gallium-doped wurtzite Al$_{0.67}$Sc$_{0.33}$N (8.33% of cation sites), (0001) film, +2% biaxial strain, one Al$_{28}$Sc$_{16}$Ga$_{4}$N$_{48}$ SQS, single-domain by DFT-LDA (remark: not checked against measurements) → elastic constant C11 295 GPa, elastic constant C12 151 GPa, elastic constant C13 137 GPa, elastic constant C33 146 GPa, elastic constant C44 114 GPa